Calculated properties

With DFT (r2SCAN), we obtain for Sc9Ti3N13 (R3, No. 146) an atomic volume of 11 Å³ per atom.